Sc2Ga4AlInO12 (space group C2) | vdW-DF3-opt2 (remark: doubtful: it includes the strain energy of another functional's geometry) | energy of mixing ΔE_mix (reference states: ScGa2AlO6 and ScGa2InO6, both in space group C2/c) 15.23 meV per atom